| compound | symmetry | system | functional | remark | result |
|---|---|---|---|---|---|
| bare amorphous Al2O3 | - | etch step CH3F(g) → CH3 (on 1 O) + F (on 1 Al), with the surface's O-Al and O-Al formed, and O-Al parted (CH3F breaking its C-F bond), 1.11 nm² cell | r2SCAN+rVV10 | not checked against measurements; one patch of a glass that a learned potential made | E_ads of the reactant (negative if bound) -0.96 eV; E_rxn (product minus isolated reactants) -2.12 eV |
| PZT 50/50 | R3m, no. 160 | substitutional Ni on the Ti site (Ni_Ti), optimal growth conditions for doping, Ni at -1.31 eV and Ti at -8.05 eV on a chemical-potential scale where the pure elements are 0 | r2SCAN with HSE06 band edges | not checked against measurements | formation energy (charge -4, Fermi level at VBM) 11.01 eV; formation energy for EF in the middle of the band gap -0.10 eV |
| InGaZnO4 in the amorphous state | - | reaction In-O + H2 → In-H + H-O of one molecule with one In-O bond, one typical bond of length 2.26 Å, attacked In linked to 6 O, leaving O linked to 2 Zn and 2 In making 90°, 99° and 132° with the bond, molecule in place, unreacted | r2SCAN+rVV10 | a learned potential made the glass | In–O distance (attacked atom to leaving atom) 2.27 Å; In(attacked)–H(attacking, from the molecule) distance 3.01 Å; H(attacking)–H(transferred) distance 0.75 Å; distance of the transferred hydrogen atom from the leaving oxygen atom 2.41 Å |
| Rh(CH2CHCH2)3* on CH2CHCH2-precovered Rh(111), 1.9 CH2CHCH2 nm⁻² | - | simulation cell of 1.57 nm² in the surface plane | r2SCAN+rVV10//rev-vdW-DF2 | the same calculation in rev-vdW-DF2 missed its lab check on clean surfaces; the slab's lower magnetic state isn't used | energy of adsorption (negative = exothermic) -1.96 eV |
| gas-phase reaction Rh(hfac)(CO)2 + CH3OH → Rh(CH3O)(CO)2 + Hhfac | - | Hhfac: hexafluoroacetylacetone (enol), hfac: hexafluoroacetylacetonate | collision-limit rate theory on PW6B95-D3(BJ)//ωB97X-D3(BJ) | the same calculation in ωB97M-V missed its lab check on rates; no saddle was found, and the real rate may be far lower | log10 of an upper bound on the high-pressure-limit rate coefficient in cm³ molecule⁻¹ s⁻¹ at 100 °C -29.9; log10 of an upper bound on the high-pressure-limit rate coefficient in cm³ molecule⁻¹ s⁻¹ at 200 °C -25.1; log10 of an upper bound on the high-pressure-limit rate coefficient in cm³ molecule⁻¹ s⁻¹ at 300 °C -21.9; log10 of an upper bound on the high-pressure-limit rate coefficient in cm³ molecule⁻¹ s⁻¹ at 400 °C -19.7 |
| La on Ru's site in a stack of amorphous Al2O3 between Ru(0001) electrodes | - | in the electrode's outer plane at interface 1, at a site bonded to 1 O + 9 Ru, 10.5×10¹³ per cm² | HSE06 | one site in one model; run without spin; a hybrid's energy for a metal is a doubtful reference; not checked against measurements | energy of formation with respect to double hexagonal close-packed lanthanum and hexagonal close-packed ruthenium, with the Fermi level set by the electrode -1.26 eV |
| amorphous Ga-Zn oxide (Ga:Zn = 2:1) | - | Ga atom (bonded to 5 O; to 4 O without the defect; 3.47 Å from the defect) at interstitial H (charge -1; as a hydroxyl; nearest metals Zn at 2.4 Å, Ga at 2.4 Å, Ga at 2.4 Å, Zn at 2.5 Å and Ga at 2.6 Å) | LAK on r2SCAN geometries | such values missed their lab check; a learned potential made the glass; metals trap two of the electrons; includes a lasting rearrangement of the glass | ⁷¹Ga quadrupole coupling constant (C_Q) 13.3 MHz |
| step CH3NH2* → CH3* + NH2* on the tetragonal polymorph of MoSi2, (110) facet, Mo/Si-terminated | - | - | harmonic transition-state theory on r2SCAN+rVV10//rev-vdW-DF2 | the same calculation in rev-vdW-DF2 missed its lab check on barriers | log10 k_fwd (s⁻¹) at 200 °C -12.1; log10 k_fwd (s⁻¹) at 300 °C -7.7; log10 k_fwd (s⁻¹) at 400 °C -4.5; log10 of the site-normalized backward rate constant in s⁻¹ at unit coverages, 300 °C -9.3; log10 of the fraction of gas-phase collisions with the surface that lead to reaction at 300 °C -12.5 |
| single Co atom adsorbed on a pseudomorphic Rh bilayer on Ru(0001) | - | - | r2SCAN+rVV10 | not checked against measurements; the program warned about an electronic state; the slab's magnetism may be an artefact; the added element's arrangement is assumed | Ea for hopping along the fast-diffusion direction 0.174 eV |
| first TS in the Sc-O bond-breaking reaction of HF2⁻(aq) with the Sc2O3 model cluster Sc(OH)F(H2O)-OSc(OH)2(H2O) | - | 3 further explicit waters, etchant at 1 mol/L, a path on which the metal first binds the new group; at this point: Sc-F forms | ωB97M-V/SMD//B3LYP-D4 | - | Wiberg index of the scissile Sc–O bond to the leaving group 0.54 |
| single Pb atom on freestanding monolayer 1H-MoSe2 with one Mo and three adjacent Se atoms removed from the upper face | - | - | rev-vdW-DF2 on r2SCAN+rVV10 geometries | not checked against measurements; assumes that the spin changes freely; leaving the opening costs more | through-sheet diffusion barrier from above, starting at the landing site 0.97 eV; activation energy for passing through the sheet from below, starting from the landing site 0.96 eV |
| bare Mo(110) | - | band of the skeletal bend at N bonded to two C and two Mo (mixed with the rock of CH3 bonded to N; the higher in wavenumber of 2 such; one mode per cell) at the reacting site after the step SiMe3(NMe2) → SiMe3* + NMe2*, 1.1 nm² cell | rev-vdW-DF2 | such values missed their lab check in r2SCAN+rVV10; the product may have lower forms | harmonic frequency ω 500 cm^-1 |
| m-phase Hf0.25Zr0.75O2 (P21/c) with a silicon content of 3.12% of all cations | - | zero pressure, one Zr24Hf7SiO64 SQS | r2SCAN+rVV10 | - | crystallographic density 6.666 g cm⁻³; effective infrared-active mode frequency 353 cm^-1 |
| amorphous In-Ga-Zn oxide (In:Ga:Zn = 1:4:1) | - | 12 In atoms, defect-free, quenched sample 8 | r2SCAN | such values missed their lab check, which had only other elements; a learned potential made the glass | all-site mean magnitude of C_Q (e²qQ/h) for ¹¹⁵In 168 MHz; mean absolute ¹¹⁵In quadrupolar coupling constant C_Q over the 3 sites coordinated by 5 O atoms 172 MHz; mean absolute ¹¹⁵In quadrupolar coupling constant C_Q over the 7 sites coordinated by 6 O atoms 152 MHz |
| elementary step AlH(CH3)2* → Al(CH3)2* + H* on CoAl(110) (Al/Co termination, CO precoverage 6.6 nm⁻²) | - | simulation cell of 0.91 nm² in the surface plane | r2SCAN+rVV10//rev-vdW-DF2 | this method puts whole depositions too far uphill; the slab's lower magnetic state isn't used | surface reaction energy ΔE, each adsorbate in its own cell -0.29 eV |
| subsurface interstitial F under the Ru/Si-terminated CsCl-type RuSi(110) surface | - | the most weakly bound atom of an adsorbed layer of 9.6 F atoms/nm² (7 per cell), with the others left on the surface, most stable site 2.15 to 4.3 Å deep | rev-vdW-DF2 | this method missed its lab check on pure metals; reference state: metastable, as a structure with another adatom moved lies lower | relative energy (on-surface fluorine taken as zero) 3.55 eV |
| aqueous cleavage of the Ga-O bond of Ga(OH)2(H2O)-OIn(OH)2(H2O) (a cluster model of an oxide of In, Ga, Zn or Sn, such as IGZO or ITO) by HF2⁻ | - | plus 3 explicit H2O, etchant conc. 1 M, route beginning with attachment of the incoming group to the metal | PBE0-D3(BJ)/SMD//B3LYP-D4 | this method missed its lab check; rough, as its top isn't a saddle; the metal has fewer neighbors than in many solids, so may react far more easily than its film; the metal may hold too few waters; ωB97M-V's barriers on metals are below measured ones; forms with a further bridge, which can be much lower, were left out | largest free energy barrier at 25 °C measured from the reactants or any preceding minimum 23.9 kJ/mol; log10 of the reaction rate per bond in 1/s from the Eyring equation at 25 °C with 1 M etchant 8.6 |
| bare Co(0001) slab | - | Br atom (bonded to Hf, and to Co of the surface; one of 2 alike) of intact adsorbed HfBr4, at a coverage of 1.19/nm² | r2SCAN ΔSCF on r2SCAN+rVV10 geometries | not checked against measurements | ΔBE(Br 3d5/2) vs. Br bonded to Hf in HfBr4(g) (adsorbate-free surface work function Φ added) -2.18 eV; Br 3d5/2 BE shift, initial-state part (adsorbate-free surface WF added, reference: Br bonded to Hf in gas-phase HfBr4) 0.17 eV; Br 3d5/2 BE shift due to final-state effects, referenced to Br bound to Hf in HfBr4 vapor (WF of the adsorbate-free surface added to the BE) -2.35 eV |
| HfZrO4 | Pc | F on O's site next to La on Zr's site, polar orthorhombic phase, Hf and Zr in alternate (001) planes, charge +1, spin 1/2, on the O site with 2 Hf and 1 Zr at a mean 2.11 Å, about C1 symmetry, nucleus: O with 2 Zr at 2.03 to 2.18 Å and 1 Hf at 2.14 Å, 4.55 Å from the atom with the most spin | DD-PBE0 on HSE06 geometries | a lower, rearranged state exists | a_iso(¹⁷O) -2.28 MHz; ¹⁷O dipolar hyperfine coupling T (A∥ = a_iso + 2T) -3.20 MHz; e²qQ/h for ¹⁷O 1.31 MHz; N↑ − N↓ in the atom's Voronoi cell 0.018 electrons |
| non-crystalline In–Ga–Zn oxide with [In]:[Ga]:[Zn] = 1:1:2 | - | O atom (bonded to 2 Ga and 1 Zn at 1.83 to 1.94 Å), defect-free, melt-quenched sample 8 | HSE06 on r2SCAN geometries | such values missed their lab check; a learned potential made the glass | ¹⁷O quadrupolar coupling constant C_Q 5.90 MHz |
| loss of one Cl atom from adsorbed Si2Cl6 to the surface, forming SiCl2SiCl3* and Cl*, on Si-terminated Mo5Si3(110) | - | - | harmonic transition-state theory on RPBE//rev-vdW-DF2 | - | log10 of the site-normalized backward rate constant in s⁻¹ at unit coverages, 300 °C 0.4; log10 of the fraction of gas-phase collisions with the surface that lead to reaction at 300 °C -14.3 |
| V_O near the orthorhombic HfO2(100)/amorphous SiO2 interface | - | 0.3 Å from interface 1 on the o-HfO2 side, site with 2 Hf and 1 Si neighbours | HSE06 | one site in one model | net spin moment of the cell at charge 0 0.00 μB; shortest Si-Hf distance across the vacancy in charge state 0 2.87 Å |
| reaction Co(iPr-amd)2* + H* → Co(iPr-amd)* + HiPr-amd* on Co/Si-terminated CoSi(100) precovered with 10.2 H per nm² | - | 1.56 nm² cell, HiPr-amd: N,N'-diisopropylacetamidine, iPr-amd: N,N'-diisopropylacetamidinate | optB88-vdW//rev-vdW-DF2 | the same calculation in rev-vdW-DF2 missed its lab check on clean surfaces' barriers; close to its periodic image, so may depend on the cell's size; the barrier may be far too high, as the path may not begin at the reactant's lowest pose | ΔE‡ from the separately adsorbed reactants 1.63 eV |
| baddeleyite-type hafnia | - | substitutional Sc on the Hf site (Sc_Hf), charge +1, spin 1, about C1 symmetry, nucleus: O with 2 Hf at 2.04 to 2.07 Å and 1 Sc at 2.16 Å, 2.56 Å from the atom with the most spin | HSE06 | a lower, rearranged state exists | ¹⁷O HFC principal value Aii (lowest in magnitude) 0.03 MHz; intermediate-magnitude principal value of the ¹⁷O hyperfine tensor 0.48 MHz; ¹⁷O A-tensor eigenvalue of largest magnitude -22.0 MHz; core-polarization contribution to the ¹⁷O isotropic hyperfine coupling constant 6.34 MHz |
| near-interface H interstitial at coherently strained Al0.5Ga0.5N on GaN(0001) | - | 2.6 Å into the Al0.5Ga0.5N from interface 2, the N face, (000-1), of GaN against Al0.5Ga0.5N, bonded to 1 Ga + 1 N at charge +1, bonded to 1 Al + 2 Ga at charge -1, Fermi level at the VBM of GaN, against H2 molecules | HISS | one site in one model; not checked against measurements | defect formation energy in charge state +1 -1.03 eV; defect formation energy in charge state 0 3.10 eV; defect formation energy in charge state -1 5.25 eV |
| an O vacancy in amorphous In-Ga-Zn oxide (In:Ga:Zn = 5:1:6) | - | 26 sampled sites that can trap electrons, Fermi level at the conduction band minimum | HISS | a learned potential made the glass; not checked against measurements | percentage of sites whose stable charge state is 0 65 %; percentage of sites whose stable charge state is +2 35 % |
| wurtzite AlN | P63mc | C on N's site next to Si on Al's site, charge +1, spin 1/2, about Cs symmetry, nucleus: C with 1 Si at 1.82 Å and 3 Al at 1.99 to 2.11 Å, part of the defect and with the most spin | HSE06 | - | ¹³C hyperfine A-tensor eigenvalue closest to zero -28.4 MHz; A(¹³C) principal value (second largest in magnitude) -29.1 MHz; A(¹³C) principal value (largest in magnitude) 136 MHz; core-polarization correction to the ¹³C Fermi-contact hyperfine coupling -61.3 MHz |
| clean (-111)-oriented monoclinic ZrO2 surface | - | surface O atom (bonded to 2 Zr, and to Al of the adsorbate; level with the adsorbate-free surface's top heavy atom) beside intact adsorbed AlMe2Cl, at a coverage of 0.75/nm² | PBEsol ΔSCF on r2SCAN+rVV10 geometries | its lab check passed, but had no case like this | O 1s binding energy (referenced to the vacuum level of the adsorbate-free surface, calibrated to one measured line) 535.26 eV; ΔBE(O 1s) vs. the substrate peak -0.08 eV |
| otherwise bare (10-10) surface of β-Si3N4 with 3.0 H adatoms per nm² | - | reaction H(g) → H(surface), lateral cell area of 1.32 nm² | HSE06//r2SCAN+rVV10 | not checked against measurements; a rebuilt layer, which a real surface needn't reach | average reaction energy from zero to this coverage -3.97 eV |
| W_In point defect close to the interface of amorphous HfO2 on amorphous In3GaZn2O8 | - | distance to interface 2 = 0.7 Å, in a-In3GaZn2O8, O coordination number 6 | HISS | one site in one model; one charge is only metastable; the glass itself may hold the carrier; includes a wider rearrangement of the stack; not converged with the cell's size | (+3/+2) charge transition level above the VBM of amorphous In3GaZn2O8 4.10 eV; (+3/+1) charge transition level above the VBM of amorphous In3GaZn2O8 3.66 eV |
| diamond cubic Si | Fd-3m | C on Si's site next to Te on Si's site, charge +1, spin 1/2, about C3v symmetry, nucleus: Si with 4 Si at 2.36 Å, 9.24 Å from the atom with the most spin, mean of 3 alike | HSE06 | sensitive to the k-mesh | N↑ − N↓ in the atom's Voronoi cell 0.003 electrons; l = 0 projected spin population in the atom's PAW sphere 0.001 electrons; local p-channel spin population (PAW-sphere projection) 0.001 electrons |
| non-crystalline In–Ga–Zn oxide with [In]:[Ga]:[Zn] = 2:3:1 | - | O atom (bonded to 1 In and 3 Ga; 3.23 Å from the defect) at interstitial H (charge +1; as a hydroxyl; nearest metals Ga at 2.6 Å, Ga at 2.6 Å, In at 2.7 Å, Zn at 2.8 Å and Ga at 2.8 Å) | r2SCAN | not checked against measurements; a learned potential made the glass; includes a lasting rearrangement of the glass; without the cell's charged background, about 0.2 eV higher per unit of positive charge; with the core hole its sign may differ | initial-state O 1s core-level shift (CLS) from the mean O binding energy in the defect-free film -0.14 eV; defect-induced initial-state shift in the O 1s binding energy of the same atom -0.03 eV |